DFT-r2SCAN predicts that TmTbK₂O₄ in P2/m, No. 10 has an electron mass (at 8° from [10−1]) of 0.61 m_e, an electron mass (at 13° from [101]) of 0.75 m_e and an electron mass (along b) of 0.76 m_e.

r²SCAN+rVV10 gives TlRuH2Cl8 in P-1 an electron mass (at 21° from [1−10]) of 8.3 m_e and an electron mass (at 19° from [110]) of 14 m_e.

r²SCAN+rVV10 gives Np₂AcTl₃Te₆ in C2/m, No. 12 an electron mass (along b) of 0.93 m_e, an electron mass (at 3° from a) of 1.1 m_e and an electron mass (at 3° from the normal to the ab plane) of 2.4 m_e.

r²SCAN+rVV10 gives C₁₆H₁₂N₂O₅Pb in C2/c, No. 15 an electron mass (at 10° from c) of 1.1 m_e and an electron mass (at 10° from the normal to the bc plane) of 8.0 m_e.

DFT-r2SCAN gives LuBa₂O₃Br in P4/nmm, No. 129 an electron mass (in the ab plane) of 0.53 m_e and an electron mass (along c) of 4.0 m_e.

DFT-r2SCAN predicts that RhPb₄Sb₃O₁₃ in R3m, No. 160 has an electron mass (in the ab plane) of 0.33 m_e and an electron mass (along c) of 0.30 m_e.

r²SCAN+U predicts that FeNi₃Li₃O₈ in P1̄, No. 2 has an electron mass (at 11° from b) of 1.9 m_e, an electron mass (at 12° from the normal to the bc plane) of 2.7 m_e and an electron mass (at 14° from the normal to the ab plane) of 6.4 m_e.

r²SCAN+rVV10 gives MgYCsI₆ in P312, No. 149 an electron mass (in the ab plane) of 2.2 m_e and an electron mass (along c) of 11 m_e.